Simulation summary

| Compound | Space group | Functional | Fraction of daylight transmitted by a 10-nm-thick film [%] | Hyperbolic window width [eV] | avg. Im ε_inter for λ from 800 to 2500 nm |
|---|---|---|---|---|---|
| AuCaSr2 | #63 | DFT (r2SCAN) | 55 | 0.00 | 28 |
| ZnP3 | #59 | DFT (r2SCAN) | 69 | 1.72 | 0.23 |
| YSrBa2Se4 | #10 | r2SCAN+rVV10 | 95 | 0.00 | 0.65 |
| GaMgLi4 | #191 | DFT (r2SCAN) | 40 | 0.00 | 26 |
| Sn2Al2Sr3 | #71 | DFT (r2SCAN) | 25 | 0.44 | 7.5 |
| NbSrO3 | #63 | DFT (r2SCAN) | 88 | 1.40 | 0.97 |
| Ag9LaCa2 | #166 | DFT (r2SCAN) | 47 | 0.00 | 47 |
| Y6CSe3S2 | #12 | DFT (r2SCAN) | 72 | 0.07 | 14 |